Computed values

crystal	space group	case	theory	remark	result
tungsten(IV) oxide	Fm-3m	-	WC	-	average DOS within approximately ±0.2 eV of the Fermi level 1.437 states/eV per atom; ⟨v_F⟩ 2.123 10⁵ m/s; energy difference ΔE vs. the rutile-type polymorph 461.6 meV per atom
Ru2HfGe2	I4/mmm	-	PBEsol+DMFT	-	largest long-lived d-shell local moment in the paramagnetic state 0.052 μB; largest unscreened (instantaneous) d-shell local moment 1.441 μB; mass enhancement factor 1.076
Y2AuPd3	P4mm	+1.5% uniaxial strain along [100], other dimensions held	HISS	-	computed electronic band gap 0.00 eV
UFeAl	P-62m	-	r²SCAN	doubtful	V/N 17.1 Å3/atom
indium orthotantalate	Cmcm	-	M06-SX	-	computed smallest valence-to-conduction band gap at the same k-point 5.469 eV
diamond cubic Si	Fd-3m	-	GGA-PBEsol	-	median photon energy of the optical transitions 3.699 eV; energy difference ΔE with respect to the P43212 phase -124.2 meV per atom
AgSnCl3	P1	-	GGA-PBEsol	-	static ε_r 15.6
FePtAl	P63/mmc	-	r²SCAN	-	net magnetization 1.00 Bohr magnetons per atom